Calculated properties

Calculations on CuTa in P2_1/m, monoclinic with r2SCAN+rVV10 yield a ΔE_f of 0.12 eV/atom.
With DFT-HSE06, we obtain for Al2MgO6Pb in R3, rhombohedral a ΔE_f of -2.36 eV/atom.
Calculations on Co3Sc2Si in P6_3/mmc, hexagonal with DFT-PBEsol yield a ΔE_f of -0.67 eV/atom.
Calculations on B4C2Ce2CoIr3 in C222, orthorhombic with SevenNet-l3i5 (machine-learned potential) yield a ΔE_f of -0.60 eV/atom.
Calculations on Al2CO in R-3m with DFT-PBEsol yield a ΔE_f of -1.32 eV/atom.
Calculations on CoGe2 in I4/mcm with DFT-r2SCAN yield a ΔE_f of 0.05 eV/atom.
Calculations on PbTi3 in Cmcm, orthorhombic with PET-OMat-S (machine-learned potential) yield a ΔE_f of -0.07 eV/atom.
Calculations on CuI6Rh in C2/m, monoclinic with r2SCAN+D3(BJ) yield a ΔE_f of -0.43 eV/atom.
With r2SCAN-L, we obtain for HgSe6Sn5 in C2/m, monoclinic (remark: doubtful: it includes the strain energy of another functional's geometry) a ΔE_f of -0.35 eV/atom.
Calculations on rock-salt HgS in Fm-3m with rev-vdW-DF2 yield a ΔE_f of -0.09 eV/atom. Experimentally, HgS (phase not stated) has a formation enthalpy of -13.9 kcal/mol (298 K).
Calculations on Au4Pd4Zr in I4/mmm, tetragonal with DFT (LDA) (remark: doubtful: it includes the strain energy of another functional's geometry) yield a ΔE_f of -0.39 eV/atom.
With DFT-PBEsol, we obtain for YCoF6 in R-3 a ΔE_f of -2.89 eV/atom.
With MACE-MPA-0 (machine-learned potential), we obtain for CrCo2Ni9 in P4/mmm a ΔE_f of 0.01 eV/atom.
With SOGGA, we obtain for CuLi2Sr in Cmcm, orthorhombic a ΔE_f of 0.06 eV/atom.
Calculations on Au4CaP2 in R-3m, rhombohedral with MS2 (remark: doubtful: it includes the strain energy of another functional's geometry) yield a ΔE_f of -0.18 eV/atom.
Calculations on calcium squarate in I4_1/amd, tetragonal with DFT-PBEsol yield a ΔE_f of -1.18 eV/atom.